First-principles data

Compound & Symmetry & System & Method & Remark & Result \\
\hline
HfSiF8 & P21 & - & r2SCAN+rVV10 & - & density 4.36 g/cm³; energy above competing phases 49 meV/atom; cohesive energy 5.57 eV/atom \\
(011) Ag2TaSbO6 surface & Imm2 & - & r2SCAN meta-GGA & perhaps lowered by a distortion & surface energy 1.07 J/m² \\
Fe2Co3Sn & P-3m1 & - & r2SCAN meta-GGA & - & shear modulus 95 GPa; Young's modulus 243 GPa \\
K6PbMgSc4S12 & P2/m & - & HSE06 hybrid DFT & - & energy of formation -1.60 eV per atom \\
Ba3O2(O2) & P21/c & - & r2SCAN meta-GGA & - & calculated least direct gap 2.77 eV \\
In2MoO5 & C2/c & - & r2SCAN+U & the magnetic order is undecided & largest atomic moment 1.17 μB; magnetisation 0.24 T; lead of parallel spins over the best other order 0.0 meV per magnetic atom \\
CuNi4Se5 & Pmmn & - & r2SCAN+rVV10 & - & net moment 0.00 μB per atom \\
Al10Si15O44 & P1 & - & HSE06 hybrid DFT & - & density 2.19 g/cm³; energy above competing phases 88 meV/atom \\
CaZn2O3 & Amm2 & - & r2SCAN meta-GGA & - & density 4.84 g/cm³; energy above competing phases 19 meV/atom; cohesive energy 4.40 eV/atom \\
Ag3CuTeS & P1 & - & HSE06+D3 & - & calculated least direct gap 0.40 eV; density 7.65 g/cm³ \\
CuGaP & Pmm2 & - & r2SCAN+rVV10 & - & volume 17.0 Å³ per atom \\
(0001) TiTaNb3Te2Se6 surface & P63/mmc & another cut & DFT (PBEsol) & - & surface energy 0.77 J/m² \\
Cs13Fe17O32 & I-4 & - & r2SCAN+U & - & volume 18.4 Å³ per atom \\
Ca5VP4 & P3m1 & - & r2SCAN meta-GGA & - & density 2.31 g/cm³; energy above competing phases 229 meV/atom; cohesive energy 3.90 eV/atom \\
RbKBa5MgFe4W2O19 & P3m1 & - & r2SCAN meta-GGA & - & bulk modulus 103 GPa \\
Ir2PdGe & P4/mmm & - & r2SCAN meta-GGA & - & density 16.30 g/cm³; cohesive energy 5.56 eV/atom; states at Fermi level 0.454 per eV per atom \\